Simulation summary

formula  symmetry  functional  remark  formation energy [eV per atom]
Sr-Au-Ag compound SrAuAg  Pnma, No. 62  DFT-PBEsol  -  -0.51
indium gallium aluminum nitride (In2GaAl3N6)  Pm, No. 6  DFT-r2SCAN  -  -0.89
SrMg2Sn2  P4/nmm  MS-PBEl  doubtful: it includes the strain energy of another functional's geometry  -0.44
Ba2VSeS3  P21  DFT-PBEsol  -  -1.58
strontium ruthenium hydride (Sr2RuH6)  Fm-3m, No. 225  SevenNet-l3i5 (machine-learned potential)  -  -0.57
Mg-Pt-Ag compound Mg4Pt2Ag  R-3m, No. 166  DFT-PBEsol  -  -0.59
AuAg2  Immm  DFT-r2SCAN  -  -0.07
CaFAt  P4/nmm, No. 129  rVV10  -  -2.85